Calculated properties

## zircon (ZrSiO4), substitutional boron impurity at the silicon site (BSi), 1 in 8
DFT-r2SCAN results
substitution energy: 4.23 eV